Calculated properties

## O dangling bond (backed by one Si) near the interface of SiO2 on Si(001) under 1.5% biaxial tension, 5.4 angstroms inside the SiO₂ (amorphous) from interface 1
hybrid DFT (HSE06) results
remark: one site in one model; this method missed its lab check
Fermi contact coupling of 17O at the atom carrying the most spin, charge state 0: -36.6 MHz

## interstitial O near a-SiO₂ on a-InGaZnO₄, model 2, 1.1 Å deep in a-InGaZnO₄ from interface 2, coordination 2 In + 1 Zn (q = +2), 2 In + 1 Zn (q = -2)
hybrid DFT (HSE06) results
remark: one site in one model; the defect moves or rebonds away from this site; this method missed its lab check
Fermi contact coupling of 17O at the atom carrying the most spin, charge state +2: -27.8 MHz

## an O vacancy with added 2 F near the interface of amorphous Al2O3 on amorphous InGaZnO4, 0.7 Å into the amorphous InGaZnO4 from interface 2
hybrid DFT (HSE06) results
remark: one site in one model; this method missed its lab check
Fermi contact coupling of 17O at the atom carrying the most spin, charge state +1: -60.7 MHz

## interstitial-type H defect near the boundary of non-crystalline Hf₀.₅Zr₀.₅O₂ on non-crystalline SiO₂, depth of 4.5 Å in amorphous Hf₀.₅Zr₀.₅O₂ from interface 1, 1 O neighbor(s) in charge state +2, 1 Hf and 1 Zr neighbor(s) in charge state -2
hybrid DFT (HSE06) results
remark: one site in one model; this method missed its lab check
Fermi contact coupling of 17O at the atom carrying the most spin, charge state +2: -46.7 MHz

## interstitial O near the interface of amorphous HfO2 on amorphous SiO2, 1.8 Å into the amorphous HfO2 from interface 2, bonded to 4 Hf at charge +2, bonded to 2 Hf + 1 Si at charge -2
hybrid DFT (HSE06) results
remark: one site in one model; the defect moves or rebonds away from this site; this method missed its lab check
Fermi contact coupling of 17O at the atom carrying the most spin, charge state +1: -63.4 MHz

## O vacancy decorated with 2 F atoms near the amorphous Al₂O₃/amorphous InGaZn₄O₇ interface, 0.2 angstroms inside the Al₂O₃ (amorphous) from interface 1
hybrid DFT (HSE06) results
remark: one site in one model; this method missed its lab check
Fermi contact coupling of 17O at the atom carrying the most spin, charge state +1: -49.2 MHz

## O vacancy decorated with 2 F atoms near the amorphous HfO₂/amorphous InGa₃Zn₂O₈ interface, 1.0 angstroms inside the HfO₂ (amorphous) from interface 1
hybrid DFT (HSE06) results
remark: one site in one model; this method missed its lab check
Fermi contact coupling of 17O at the atom carrying the most spin, charge state +1: -62.1 MHz

## Ga vacancy with added 2 H near the interface of amorphous Al₂O₃ on amorphous InGa₃Zn₂O₈, 2.2 angstroms inside the InGa₃Zn₂O₈ (amorphous) from interface 1
hybrid DFT (HSE06) results
remark: one site in one model; this method missed its lab check
Fermi contact coupling of 17O at the atom carrying the most spin, charge state +2: -52.9 MHz

## interstitial-type O defect near the boundary of non-crystalline HfO₂ on non-crystalline InGaZn₄O₇, 4.3 Å deep in the a-HfO₂ layer measured from interface 1, with bonds to 2 Hf and 1 O when charged +2, and to 3 Hf when charged -2
hybrid DFT (HSE06) results
remark: one site in one model; this method missed its lab check
Fermi contact coupling of 17O at the atom carrying the most spin, charge state +1: -50.0 MHz

## O dangling bond backed by a single Al near the interface of amorphous Al₂O₃ deposited on monolayer WSe₂, 1.0 angstroms inside the Al₂O₃ (amorphous) from interface 2
HSE06+D3(BJ) results
remark: one site in one model; this method missed its lab check
Fermi contact coupling of 17O at the atom carrying the most spin, charge state 0: -51.8 MHz